When a single V atom adsorbed on clean orthorhombic NiSi(010) (Pnma axes, b shortest) is calculated with r2SCAN+rVV10 (remark: probably depends on the cell's size; functionals disagree on its spin; the thin slab distorts; the surface is metastable, as it has a lower form), the nearest Si neighbor distance in the transition-state geometry of the most favorable hop is 2.37 Å, the height above the topmost atom of the clean surface at the saddle point of the lowest-barrier hop is 1.47 Å, the net atomic charge from Bader analysis at the saddle of the easiest hop is 0.75 e and the magnitude of the adatom's Hirshfeld magnetic moment (spin only) at the easiest hop's transition state is 3.01 μB.